## GaIn₂AsP₂ (Cm)
PBEsol+D3(BJ) results
N(E) within ~0.2 eV of E_F: 0.247 states/eV per atom

## CaLa2Ga (P4mm)
DFT-LDA results
N(E) within ~0.2 eV of E_F: 1.154 states/eV per atom
average Fermi velocity: 2.215 10⁵ m/s

## TiTaNb6 (Amm2), on the lattice of TiTaW6
vdW-DF results
N(E) within ~0.2 eV of E_F: 1.421 states/eV per atom

## nickel selenide NiSe (R-3m)
BEEF-vdW results
N(E) within ~0.2 eV of E_F: 0.840 states/eV per atom
average Fermi velocity: 3.678 10⁵ m/s

## Ru₂CaBGe₂ (P4/mmm)
HSE results
N(E) within ~0.2 eV of E_F: 0.262 states/eV per atom

## Ti-Zr compound Ti₅Zr (P-62m)
SCAN+rVV10 results
N(E) within ~0.2 eV of E_F: 1.040 states/eV per atom

## Ir7Cu (Fm-3m), on the lattice of Pt7Cu
DFT-LDA results
remark: doubtful
N(E) within ~0.2 eV of E_F: 1.495 states/eV per atom

## Ti-Pt-Cu compound TiPtCu₂ (P4/mmm)
r²SCAN results
N(E) within ~0.2 eV of E_F: 1.243 states/eV per atom
average Fermi velocity: 2.495 10⁵ m/s
unscreened plasma energy averaged over polarisation directions: 4.723 eV
intraband plasma frequency ω_p (E ∥ ab): 4.925 eV
c-axis Drude plasma frequency: 4.292 eV
product of resistivity and electron mean free path, averaged over directions: 7.423 10⁻¹⁶ Ω m²

## Sc₂MgCSb (P4/mmm)
GGA-PBEsol results
N(E) within ~0.2 eV of E_F: 0.397 states/eV per atom
VRH shear modulus G: 74.90 GPa
Young's modulus E in the Hill approximation: 179.2 GPa
C11: 215.8 GPa
C12: 43.59 GPa
C13: 45.17 GPa

## Hf2ZrRh (P4/mmm), -1.6% uniaxial strain along [110]
rVV10 results
N(E) within ~0.2 eV of E_F: 0.976 states/eV per atom
average Fermi velocity: 3.315 10⁵ m/s
ΔE vs. the undeformed cell: 2.094 meV atom⁻¹
uniaxial stress σ (positive in tension): -2.000 GPa

## hafnium zinc nitride Hf₂ZnN (R-3m), under biaxial strain of +1.2% in the (0001) plane
optB86b-vdW results
N(E) within ~0.2 eV of E_F: 0.403 states/eV per atom
ΔE vs. the undeformed cell: 3.612 meV atom⁻¹
average in-plane normal stress (+ tensile, − compressive): 3.215 GPa

## ordered In₀.₅Al₀.₅P₀.₂₅Sb₀.₇₅ (R3m), under biaxial strain of -1% in the (0001) plane
DFT-LDA results
N(E) within ~0.2 eV of E_F: 0.056 states/eV per atom

## Ta-Cu compound TaCu (Cmcm)
DFT-LDA results
N(E) within ~0.2 eV of E_F: 0.640 states/eV per atom
average Fermi velocity: 4.303 10⁵ m/s

## TaWNb (Amm2)
HSE results
N(E) within ~0.2 eV of E_F: 0.815 states/eV per atom

## iridium nickel germanide IrNi₂Ge₄ (R-3m)
HSE results
N(E) within ~0.2 eV of E_F: 0.262 states/eV per atom

## strontium niobium oxide Sr₂NbO₄ (I4/mmm)
HSE results
N(E) within ~0.2 eV of E_F: 0.285 states/eV per atom